{"formula": "CuCNS", "sg": "No. 186", "case": "substitutional In on the Cu site (In_Cu), on 1 of 18 sublattice sites", "xc": "r²SCAN", "mean shortest interatomic distance from the doping site [Å]": 2.467, "per-atom volume change ΔV/V0 [%]": 1.761}